Crystal, System, Method, Remark, Result
InGaZnO4 with an amorphous structure, "Zn atom (bonded to 5 O; 3.78 Å from the defect) at interstitial H (charge -1; as H on metal; nearest metals In at 1.8 Å, In at 2.0 Å, Ga at 3.0 Å, Ga at 3.0 Å and In at 3.1 Å)", HSE06 on r2SCAN geometries, such values missed their lab check; a learned potential made the glass; usually not the lowest form at this charge; includes a lasting rearrangement of the glass, ⁶⁷Zn NMR quadrupolar coupling parameter C_Q -21.1 MHz
a-InGaZnO (In:Ga:Zn = 2:3:1), "Zn atom (bonded to 5 O; to 4 O without the defect; 3.62 Å from the defect) at an O vacancy holding one H (charge +1; as H on metal; the missing O was bonded to 1 In and 2 Ga; nearest metals Ga at 1.8 Å, In at 2.2 Å, Ga at 2.9 Å, Ga at 3.4 Å and Ga at 3.6 Å)", HSE06 on r2SCAN geometries, such values missed their lab check; a learned potential made the glass; includes a lasting rearrangement of the glass, ⁶⁷Zn NMR quadrupolar coupling parameter C_Q -13.8 MHz
amorphous oxide of Ga and Zn in the atomic ratio 1:2, "Zn atom (bonded to 4 O; 3.54 Å from the defect) at interstitial H (charge -1; as H on metal; nearest metals Zn at 1.6 Å, Zn at 1.6 Å, Zn at 2.6 Å, Zn at 2.8 Å and Zn at 3.5 Å)", r²SCAN, such values missed their lab check; a learned potential made the glass; usually not the lowest form at this charge; includes a lasting rearrangement of the glass, ⁶⁷Zn NMR quadrupolar coupling parameter C_Q -17.6 MHz; quadrupole asymmetry parameter η 0.26
a-InGaZnO (In:Ga:Zn = 1:3:2), "Zn atom (bonded to 4 O; 3.63 Å from the defect) at interstitial H (charge -1; as a hydroxyl; nearest metals Zn at 2.4 Å, In at 2.7 Å, In at 2.8 Å, Ga at 2.8 Å and Ga at 3.0 Å)", r²SCAN, "such values missed their lab check; a learned potential made the glass; it may ionize in a larger cell; metals trap two of the electrons, and in HSE06 such forms are almost never as stable as charge +1", ⁶⁷Zn NMR quadrupolar coupling parameter C_Q 17.8 MHz; quadrupole asymmetry parameter η 0.58